[PBE+D3(BJ)] ZrSeTe in P-6m2, on the lattice of MoSeTe: mean density of states in a window of roughly ±0.2 eV centred on E_F = 0.787 states/eV per atom
[DFT (PBE)] InGa3P4 in P3m1: hole eff. mass (directional harmonic avg.) = 0.264 mₑ
[DFT (PBE)] PtNiAl2 in Pmn21, +1.5% biaxial strain in the (100) plane: average volume per atom = 14 A^3/atom
[PET-MAD-S 1.6 (machine-learned potential)] TiTa₂NbC₄ in No. 160, biaxially strained by +2% in the (0001) plane: average volume per atom = 11 A^3/atom